formula & symmetry & case & theory & remark & total magnetic moment per cell [Bohr magnetons] & largest local spin magnetic moment μ_spin [Bohr magnetons] \\
\hline
monoclinic As2Se3 & C2/m & Nb atom occupying an As lattice site (3-fold site), 1 in 12 & HSE06 & doubtful & 0.500 & 0.539 \\